First-principles data

Task: estimate the HSE result for Si-site Co in zinc-blende SiGe (ordered alloy phase, nearly tetrahedral (~Td) spin-3/2 center, charge state -2).
Answer: spin population summed over all Co atoms 2.46 electrons, spin population summed over all Ge atoms 0.28 electrons and spin population summed over all Si atoms 0.27 electrons

Q: What does PBEsol on HSE06 geometries give for a substitutional Co impurity in diamond-cubic Ge (defect charge -1, spin quantum number S = 1, quasi-C3v symmetry, lattice fixed at experiment) (remark: a mean over unlike nuclei or directions; sensitive to the k-mesh)?
A: The spin population summed over all Co atoms is 1.37 electrons and the spin population summed over all Ge atoms is 0.63 electrons.

Q: What does PBEsol on HSE06 geometries give for the Co–Sn complex (Co_i–Sn_Si) in Si-I (q = +1, S = 1, near-C2v point group)?
A: The spin population summed over all Co atoms is 1.31 electrons, the spin population summed over all Si atoms is 0.69 electrons and the spin population summed over all Sn atoms is 0.01 electrons.